DFT results

Calculations on cubic MnFeZn2 (space group #225) with PET-OMat-S (machine-learned potential) (remark: without LO-TO splitting) yield a highest phonon wavenumber at q = 0 (without LO–TO splitting) of 236 cm^-1.
Calculations on orthorhombic CdMg2S2Se (space group #36) with LDA (remark: doubtful: it includes the strain energy of another functional's geometry) yield an enthalpy of formation of -1.16 eV/atom.
With r²SCAN, we obtain for tetragonal Mg2AgInSe4 (space group #121) (biaxial ε∥ = +1.5%, (100) plane) an energy relative to the unstrained structure of 1.578 meV/atom and an avg. in-plane stress (+ = tension) of 0.615 GPa.
With PET-OMat-S (machine-learned potential), we obtain for HgZnSSe (space group P63mc) an enthalpy of formation of -0.43 eV/atom.